| Crystal | Case | Functional | Remark | Computed energy gap in an applied field of -2 V/nm [eV] | Computed energy gap in an applied field of -1 V/nm [eV] | Computed energy gap in an applied field of -0.4 V/nm [eV] | Computed energy gap in an applied field of 0 V/nm [eV] | Computed energy gap in an applied field of 0.4 V/nm [eV] | Computed energy gap in an applied field of 1 V/nm [eV] |
|---|---|---|---|---|---|---|---|---|---|
| a parallel bilayer of MoSi2N4 in AbBcBbA BcCaCcB stacking | sites lettered from the bottom, anions in capitals, in an applied vertical field D/ε0, positive upward, atoms held fixed | rev-vdW-DF2 | not checked against measurements | 1.174 | 1.391 | 1.519 | 1.602 | 1.675 | 1.647 |